First-principles data

formula	symmetry	functional	compression modulus [GPa]
gadolinium silver silicide (GdAg2Si2)	I4/mmm	DFT-r2SCAN	104
Nb5Ir intermetallic	Cmmm	DFT-r2SCAN	212
Sr2Mg3Zn2 intermetallic	C2/m	DFT-r2SCAN	31
TiTaW4 intermetallic	Cmmm	DFT-r2SCAN	253
Al5C3N	P6_3/mmc	DFT-r2SCAN	180
Zr2NiPt intermetallic	Amm2	DFT-r2SCAN	163
calcium rhodium silicide (Ca2RhSi2)	C2/m	DFT-r2SCAN	68
cesium sodium chromium chloride (Cs2NaCrCl6)	Fm-3m	r2SCAN+U+rVV10	27
GeNi5Te2	I4/mmm	r2SCAN+rVV10	53
ZnIn2Ga	R3m	DFT-r2SCAN	44
CaAs3	P-1	DFT-r2SCAN	46
strontium gallium hydride (SrGa2H2)	P-3m1	DFT-r2SCAN	50
cesium vanadium bromide (CsVBr3)	P6_3/mmc	r2SCAN+U+rVV10	20
NSi3Ta5	P6_3/mcm	DFT-r2SCAN	241
Ca5Ag4Sn intermetallic	P4/mmm	DFT-r2SCAN	41
C15H11ClO	P-1	r2SCAN+rVV10	13